rev-vdW-DF2//r²SCAN+rVV10 run on (111) surface of cubic bixbyite In2O3, initially clean, after substitution of 2 Br for each of 0.6 O atoms per nm², reaction O(surface) + Br2(g) → 2 Br(surface) + 1/2 O2(g), 1.78 nm² cell (remark: not checked against measurements) finished: mean reaction energy between zero coverage and this coverage = -1.66 eV
RPBE//r²SCAN+rVV10 run on a-HfO2 (6.7 OH/nm²) with 5.0 HF/nm² adsorbed, reaction HF(g) → HF(surface, split or whole), 1.20 nm² cell (remark: not checked against measurements; a rebuilt layer, which a real surface needn't reach; one patch of a glass that a learned potential made) finished: mean reaction energy between zero coverage and this coverage = -0.88 eV, average reaction energy from 3.3 per nm² to this coverage = -0.68 eV
RPBE//r²SCAN+rVV10 run on rearranged OH-bearing amorphous SiO2 slab with 1.4 F atoms per nm² in place of OH, reaction OH(surface) + 1/2 F2(g) → F(surface) + 1/2 O2(g) + 1/2 H2(g), 1.45 nm² cell (remark: not checked against measurements; one patch of a glass that a learned potential made) finished: mean reaction energy between zero coverage and this coverage = -0.74 eV
rev-vdW-DF2//r²SCAN+rVV10 run on Cl-terminated Si(111) (one Cl per top Si atom) with 1.7 Cl per nm² additionally adsorbed, reaction HCl(g) → Cl(surface) + 1/2 H2(g), 1.15 nm² cell (remark: r2SCAN+rVV10 missed its lab check on metals; a rebuilt layer, which a real surface needn't reach) finished: mean reaction energy between zero coverage and this coverage = 0.45 eV
rev-vdW-DF2//r²SCAN+rVV10 run on clean Mo(110) surface after uptake of 28.6 H atoms/nm², reaction 1/2 H2(g) → H(surface), 0.84 nm² cell (remark: r2SCAN+rVV10 missed its lab check; a rebuilt layer, which a real surface needn't reach) finished: mean reaction energy between zero coverage and this coverage = -0.29 eV, average reaction energy from 21.5 per nm² to this coverage = 0.23 eV
rev-vdW-DF2//r²SCAN+rVV10 run on hydroxylated α-Al2O3(0001), with 15.3 bridging OH per nm², after replacing 0.7 OH per nm² by Br, reaction OH(surface) + 1/2 Br2(g) → Br(surface) + 1/2 O2(g) + 1/2 H2(g), 1.37 nm² cell (remark: not checked against measurements) finished: mean reaction energy between zero coverage and this coverage = 2.28 eV
HSE06//r²SCAN+rVV10 run on initially clean anatase TiO2(101) after adsorption of 0.9 HF/nm², reaction HF(g) → HF(surface, split or whole), 1.16 nm² cell (remark: not checked against measurements) finished: mean reaction energy between zero coverage and this coverage = -0.98 eV
HSE06//r²SCAN+rVV10 run on hydroxylated rutile SnO2(110), with 4.7 terminal OH and 4.7 bridging OH per nm², after adsorbing 0.8 HF per nm², reaction HF(g) → HF(surface, split or whole), 1.29 nm² cell (remark: not checked against measurements; sensitive to the slab's thickness) finished: mean reaction energy between zero coverage and this coverage = -0.80 eV
r²SCAN+rVV10 run on clean Cu(100) surface after uptake of 1.0 I atoms/nm², reaction 1/2 I2(g) → I(surface), 1.01 nm² cell (remark: this method missed its lab check) finished: mean reaction energy between zero coverage and this coverage = -2.25 eV
HSE06//r²SCAN+rVV10 run on AlN(10-10), with one OH on each top Al and one H on each top N, after adsorbing 1.1 HF per nm², reaction HF(g) → HF(surface, split or whole), 0.93 nm² cell (remark: not checked against measurements; a rebuilt layer, which a real surface needn't reach; the starting surface has a lower form) finished: mean reaction energy between zero coverage and this coverage = -2.21 eV
HSE06//r²SCAN+rVV10 run on rearranged form of bare β-Ga2O3(010), after replacing 2.9 O per nm² by S, reaction O(surface) + H2S(g) → S(surface) + H2O(g), 1.37 nm² cell (remark: not checked against measurements) finished: mean reaction energy between zero coverage and this coverage = -1.28 eV, average reaction energy from 0.7 per nm² to this coverage = -1.25 eV
r²SCAN+rVV10 run on HF-exposed hydroxylated m-ZrO2(-111) (starting surface 4.5 bridging OH/nm², HF uptake 4.5 per nm²), reaction HF(g) → HF(surface, split or whole), 1.33 nm² cell (remark: not checked against measurements; a rebuilt layer, which a real surface needn't reach) finished: mean reaction energy between zero coverage and this coverage = -1.78 eV, average reaction energy from 3.0 per nm² to this coverage = -1.72 eV
HSE06//r²SCAN+rVV10 run on fluorinated (0001) face of wurtzite-phase ZnO carrying 5.6 bridging fluorine atoms per square nanometer, after adsorbing 7.4 molecules of HF per square nanometer, reaction HF(g) → HF(surface, split or whole), 1.08 nm² cell (remark: not checked against measurements; a rebuilt layer, which a real surface needn't reach; the polar slab has an unscreened field) finished: mean reaction energy between zero coverage and this coverage = -1.14 eV, average reaction energy from 5.6 per nm² to this coverage = -0.48 eV
r²SCAN+rVV10 run on clean Pt(111) surface after uptake of 1.2 O atoms/nm², reaction O(g) → O(surface), 0.80 nm² cell (remark: this method missed its lab check; r2SCAN+rVV10's magnetism here may be an artefact) finished: mean reaction energy between zero coverage and this coverage = -4.18 eV
RPBE//r²SCAN+rVV10 run on clean Ru(10-10) surface after uptake of 8.7 O atoms/nm², reaction O(g) → O(surface), 0.92 nm² cell (remark: r2SCAN+rVV10 missed its lab check; r2SCAN+rVV10's magnetism here may be an artefact) finished: mean reaction energy between zero coverage and this coverage = -5.15 eV
HSE06//r²SCAN+rVV10 run on Si0.5Ge0.5(100)-(2×1), with one H on each dimer atom, after adsorbing 2.4 HCl per nm², reaction HCl(g) → HCl(surface, split or whole), 1.23 nm² cell (remark: r2SCAN+rVV10 missed its lab check on metals; a rebuilt layer, which a real surface needn't reach; one random arrangement of the alloy) finished: mean reaction energy between zero coverage and this coverage = -0.66 eV, average reaction energy from 1.6 per nm² to this coverage = -0.61 eV